Calculated properties

LAK on r2SCAN geometries gives a Zn atom (neighbours O at 1.89, 1.98 and 2.00 Å; nearest metal Ga at 2.78 Å; 2.04 Å from the defect) at an O vacancy (charge +1; the missing O was bonded to 1 Ga and 2 Zn; nearest metals Ga at 1.5 Å, Zn at 2.0 Å, Zn at 2.0 Å, Ga at 2.9 Å and Ga at 3.0 Å) in amorphous InGaZnO4 quenched at 3 K/ps (remark: not checked against measurements; a learned potential made the glass; the isotropic part lacks core polarization; this form is never the stable one in HSE06) a ⁶⁷Zn isotropic hf coupling of 70.0 MHz, a principal ⁶⁷Zn HFCC (smallest in magnitude) of 62.0 MHz, a principal ⁶⁷Zn hyperfine coupling constant of intermediate magnitude of 64.0 MHz and a ⁶⁷Zn hyperfine principal value (largest in magnitude) of 86.0 MHz.